Calculations on K3Y2TiS6 (potassium yttrium titanium sulfide) (#12) with HSE06 yield a largest unsigned sphere-projected magnetic moment among titanium sites of 0.84 μB.
Calculations on TiVGaC (P-3m1) with r2SCAN yield a shear modulus G of 129 GPa, a Young's modulus of 309 GPa, a Poisson's ratio of 0.20, a D_calc of 5.92 g/cm³, a bulk modulus −V(∂P/∂V) of 169 GPa and a universal anisotropy index A^U of 0.01.
With r2SCAN, we obtain for Ca2Pd3SnGe4 (calcium palladium tin germanide) (#115) a hyperbolic window width of 0.00 eV and a mean interband ε″ (800–2500 nm) of 33.
Calculations on CrCaAs2O7 (#14) with r²SCAN+U yield an electron density-of-states effective mass of 0.52 mₑ, a conduction band effective density of states N_c at 300 K of 9.4e+18 cm^-3, an energy separation to the next conduction band of the same spin of 0.69 eV, an effective mass (holes) of 17 mₑ, a hole DOS effective mass of 10 mₑ and an effective density of states for holes at T = 300 K of 8.5e+20 cm^-3.